Computed values

GaN, Li(Ga)–H(i) complex, charge +1, spin 1, about Cs symmetry, nucleus: H with 1 N at 1.02 Å, part of the defect, 2.79 Å from the atom with the most spin / HSE / ¹H HFC A_xx (principal value of smallest magnitude) 0.49 MHz / middle principal ¹H HFC value by magnitude -2.28 MHz / ¹H HFC A_zz (principal value of largest magnitude) 3.86 MHz
ZrSiO4 (No. 141), La(Zr)–H(i) complex, charge +1, spin 1/2, about C1 symmetry, nucleus: H with 1 O at 0.99 Å, part of the defect, 5.44 Å from the atom with the most spin / HSE (remark: this charge is never the stable one) / ¹H HFC A_xx (principal value of smallest magnitude) -0.34 MHz / middle principal ¹H HFC value by magnitude -0.63 MHz / ¹H HFC A_zz (principal value of largest magnitude) 0.88 MHz